First-principles data

Task: estimate the PET-OMAD-S+D3(BJ) (machine-learned potential) result for ordered GaTe₀.₅Se₀.₅ in P3̄m1.
Answer: volume per atom 25.4 Å^3/atom

Task: estimate the r²SCAN result for a (001)-oriented surface of monoclinic hafnium oxide (film thickness 7.8 Å) (remark: doubtful: the cells may differ in a second way, such as a distortion that only some of them made, so their differences needn't come from the stated change).
Answer: electron affinity (EA) 2.79 eV
Measurements on HfO2 (phase not stated) find an electron affinity of 2.5 eV.

Task: estimate the HSE06@PBE result for a (001)-oriented surface of ordered Ge₀.₅Si₀.₅O₂ in P2₁ (film thickness 14.3 Å).
Answer: calculated direct gap E_g,dir 4.500 eV

Task: estimate the GGA-PBE result for O substituting for N (site 2 of 4) in α-Si3N4 in P31c (1 in 16).
Answer: substitutional energy 1.20 eV

Q: What does revTPSS give for the neutral V_B defect (site 1 of 2) in B₄ReRu in P6̄m2 (relative to the pure elements, supercell of 24 atoms) (remark: doubtful: it includes the strain energy of another functional's geometry)?
A: The defect formation energy is 2.55 eV.

Q: What does GGA-PBEsol give for a sheet of Sn3H?
A: The ionization potential is 4.53 eV.

Q: What does GGA-PBE give for the (001) surface of ScHf4N5 in I4/m (4.5 Å film)?
A: The average nearest-neighbour interatomic distance is 2.207 Å, the distance between the top and bottom atomic planes of the slab is 2.349 Å and the shortest interatomic contact is 2.190 Å.

Task: estimate the LDA result for a (112̄0)-oriented surface of WC-type niobium nitride (film thickness 8.9 Å).
Answer: DOS near E_F (about ±0.2 eV) 0.556 states/eV per atom

Task: estimate the GGA-PBEsol result for a (112̄0)-oriented surface of InPdSn₂ in P3̄m1 (film thickness 6.7 Å).
Answer: specific surface energy 0.76 J m-2

Task: estimate the GGA-PBEsol result for the neutral Ti_Ta defect in C₂TaTi in R3̄m (28-atom supercell).
Answer: average outward displacement of the defect's nearest neighbors -0.017 Å and maximum host-atom displacement 0.017 Å

Task: estimate the MACE-MPA-0 (machine-learned potential) result for RhIrO4 in Cmmm.
Answer: formation energy per atom -0.95 eV atom⁻¹

Q: What does PBE+D3(BJ) give for CuO₂Sn in P4mm?
A: The volume per atom is 15.3 Å^3/atom.

Task: estimate the SCAN result for a (010)-oriented surface of AsGaIn₄P₄ in Cm (film thickness 8.2 Å).
Answer: electron affinity (EA) 3.93 eV

Task: estimate the LDA result for a sheet of ZrSeTe in P3m1 (1 layer).
Answer: electron work function 5.13 eV

Q: What does GGA-PBE give for a (100)-oriented surface of ordered Si₁.₅Ge₀.₅C in Imm2 (film thickness 9.4 Å)?
A: The ionization potential is 5.40 eV.

Task: estimate the PET-OMat-S (machine-learned potential) result for a neutral As-on-P antisite in Ni2PAs in C2/m (32-atom cell, from the pure elements).
Answer: defect formation energy 0.33 eV